DFT results

At the HSE06+D3 level, Sc₂O₂ClBr (Pmm2, orthorhombic) (remark: doubtful) shows a hole mass (harmonic mean over directions) of 1.590 m_e.
At the DFT (PBEsol) level, a neutral tungsten antisite on the titanium site in Ti-Nb-W-Al compound TiNbWAl (F4̄3m, cubic) (32-atom host supercell) shows a density of states within about 0.4 eV of the Fermi level of 0.798 states/eV per atom.
At the DFT (LDA) level, the Sc-Fe-Zn compound Sc₅FeZn₄ (P4/mmm, tetragonal) shows a density of states within about 0.4 eV of the Fermi level of 0.888 states/eV per atom.
At the DFT (LDA) level, the (11-20) surface of FeCo2Ni2 (R3m) (7.4 Å film) shows a density of states within about 0.2 eV of the Fermi level of 1.351 states/eV per atom, a spin polarisation near the Fermi level of -71.22 % and a largest spin moment on one atom of 3.072 μB.
According to DFT (r2SCAN), a platinum-on-palladium substitution (13-fold site) in ordered Ba₀.₂Ca₀.₈Pd (P4/mmm, tetragonal) (1-in-20 replacement) has a lattice constant a of 3.582 Å, a lattice constant c of 17.79 Å, a mean distance from the doped site to its 13 nearest neighbours of 3.292 Å and a change in volume per atom of -0.129 %.
According to DFT (PBEsol), Ge₄S₂SeTe(112̄0) (R3m, rhombohedral) (3.9-Å-thick slab) has an electron affinity of 3.94 eV.
At the DFT (LDA) level, NiPd5Si3 (Amm2) shows a density of states within about 0.4 eV of the Fermi level of 0.256 states/eV per atom.
At the r2SCAN+D3(BJ) level, ordered Bi₂S₀.₅Se₂.₅ (Cm, monoclinic) shows a formation energy of -0.44 eV per atom.